Calculated properties

We ran r2SCAN+rVV10 on GaAlSb₂ (#115) and found that its NN Ga–Sb separation is 2.65 Å and its NN Al–Sb separation is 2.66 Å.